First-principles data

DFT (PBEsol) gives SnSi4C5 (Imm2) (-1% biaxial strain in the (001) plane) a lowest Γ-point phonon frequency excluding acoustic modes (imaginary reported as negative) of 147.0 cm^-1.

DFT (PBEsol) predicts that TiV2 (Fd-3m, no. 227) has a lowest Γ-point phonon frequency excluding acoustic modes (imaginary reported as negative) of -118.5 cm^-1.

DFT (PBEsol) predicts that Cu3Bi (Fm-3m, no. 225) has a lowest Γ-point phonon frequency excluding acoustic modes (imaginary reported as negative) of 74.51 cm^-1.

PET-OMat-S (machine-learned potential) predicts that InBSb2 (P3m1, no. 156) has a lowest Γ-point phonon frequency excluding acoustic modes (imaginary reported as negative) of 44.21 cm^-1.

PBE+D3(BJ) predicts that TiSnS3Se (P3m1, no. 156) (+1.6% biaxial strain in the (0001) plane) has a lowest Γ-point phonon frequency excluding acoustic modes (imaginary reported as negative) of 31.58 cm^-1.

DFT-LDA gives SiC (P63/mmc) a lowest Γ-point phonon frequency excluding acoustic modes (imaginary reported as negative) of 33.95 cm^-1.

r2SCAN meta-GGA predicts that ThPd2Si2 (I4/mmm) has a lowest Γ-point phonon frequency excluding acoustic modes (imaginary reported as negative) of 87.66 cm^-1.

PET-MAD-S 1.6 (machine-learned potential) predicts that SiSn (P6_3mc, no. 186) has a lowest Γ-point phonon frequency excluding acoustic modes (imaginary reported as negative) of 53.71 cm^-1.

SevenNet-0 (machine-learned potential) predicts that KNaNb2O6 (R3m) has a lowest Γ-point phonon frequency excluding acoustic modes (imaginary reported as negative) of -39.40 cm^-1.

PET-OMat-S (machine-learned potential) predicts that Zn5S3SeTe (R3m, no. 160) has a lowest Γ-point phonon frequency excluding acoustic modes (imaginary reported as negative) of 35.68 cm^-1.

PBE+D3(BJ) predicts that TaMoSe4 (P-6m2, no. 187) has a lowest Γ-point phonon frequency excluding acoustic modes (imaginary reported as negative) of 24.43 cm^-1.

GFN1-xTB (tight binding) predicts that Ga6P4SbAs (Pm) has a lowest Γ-point phonon frequency excluding acoustic modes (imaginary reported as negative) of 35.19 cm^-1.

PET-OMAD-S+D3(BJ) (machine-learned potential) predicts that YGaN2 (R-3m, no. 166) has a lowest Γ-point phonon frequency excluding acoustic modes (imaginary reported as negative) of 106.5 cm^-1.

MACE-MPA-0 (machine-learned potential) gives CaLa2SnO6 (P2_1/c, no. 14) a lowest Γ-point phonon frequency excluding acoustic modes (imaginary reported as negative) of 73.40 cm^-1.

PET-OMat-S (machine-learned potential) predicts that HfV2WN2 (P4mm, no. 99) has a lowest Γ-point phonon frequency excluding acoustic modes (imaginary reported as negative) of 99.21 cm^-1.

PET-OMAD-S (machine-learned potential) predicts that ScInAlN3 (P3m1) has a lowest Γ-point phonon frequency excluding acoustic modes (imaginary reported as negative) of 132.8 cm^-1.

PET-OMat-S (machine-learned potential) gives cubic perovskite strontium titanium trioxide (+4.5% biaxial strain in the (001) plane, other dimensions held) a lowest Γ-point phonon frequency excluding acoustic modes (imaginary reported as negative) of -312.2 cm^-1.

SevenNet-0 (machine-learned potential) gives Cd10SSe9 (Cm) a lowest Γ-point phonon frequency excluding acoustic modes (imaginary reported as negative) of 24.30 cm^-1.

MACE-MPA-0 (machine-learned potential) gives MgCuSn2H6 (Amm2) a lowest Γ-point phonon frequency excluding acoustic modes (imaginary reported as negative) of -487.3 cm^-1.

PET-OMat-S (machine-learned potential) gives Ga4AlBN6 (P3m1, no. 156) a lowest Γ-point phonon frequency excluding acoustic modes (imaginary reported as negative) of 76.04 cm^-1.

DFT (PBE) gives delta1-molybdenum mononitride (+3% biaxial strain in the (0001) plane, other dimensions held) a lowest Γ-point phonon frequency excluding acoustic modes (imaginary reported as negative) of 397.1 cm^-1.

PET-OMat-S (machine-learned potential) gives zincblende indium monoantimonide (F-43m, no. 216) (+1% biaxial strain in the (111) plane) a lowest Γ-point phonon frequency excluding acoustic modes (imaginary reported as negative) of 156.0 cm^-1.

PET-OMat-S (machine-learned potential) predicts that TiWAs2 (Imm2) (+0.5% biaxial strain in the (010) plane) has a lowest Γ-point phonon frequency excluding acoustic modes (imaginary reported as negative) of 137.5 cm^-1.

GFN1-xTB (tight binding) gives SiGe7 (P-43m) (+0.8% biaxial strain in the (111) plane) a lowest Γ-point phonon frequency excluding acoustic modes (imaginary reported as negative) of 61.54 cm^-1.

PET-OMAD-S+D3(BJ) (machine-learned potential) gives TaVO5 (Pmn21) (+1.6% biaxial strain in the (010) plane, other dimensions held) a lowest Γ-point phonon frequency excluding acoustic modes (imaginary reported as negative) of 29.37 cm^-1.

DFT (PBE) predicts that InBSCl4 (F-43m, no. 216) has a lowest Γ-point phonon frequency excluding acoustic modes (imaginary reported as negative) of -78.68 cm^-1.

MACE-MPA-0 (machine-learned potential) predicts that ZnBi2TiO6 (R3, no. 146) has a lowest Γ-point phonon frequency excluding acoustic modes (imaginary reported as negative) of 80.21 cm^-1.

MEAM (force field) predicts that MnFe2Co2 (Fmmm, no. 69) has a lowest Γ-point phonon frequency excluding acoustic modes (imaginary reported as negative) of 52.52 cm^-1.

rigid-ion Morse (force field) predicts that a sheet of SnGeO4 (-1.6% uniaxial strain along a shortest lattice vector) has a lowest Γ-point phonon frequency excluding acoustic modes (imaginary reported as negative) of 126.5 cm^-1.

PBE+D3(BJ) gives WMoO2S2 (P-6m2, no. 187) (at 2 GPa) a lowest Γ-point phonon frequency excluding acoustic modes (imaginary reported as negative) of 30.30 cm^-1.

PET-OMAD-S+D3(BJ) (machine-learned potential) gives α-quartz germanium(IV) oxide (P3_221, no. 154) a lowest Γ-point phonon frequency excluding acoustic modes (imaginary reported as negative) of 117.7 cm^-1.

PET-OMat-S (machine-learned potential) gives CoPd3Si8 (Cmmm, no. 65) a lowest Γ-point phonon frequency excluding acoustic modes (imaginary reported as negative) of 29.17 cm^-1.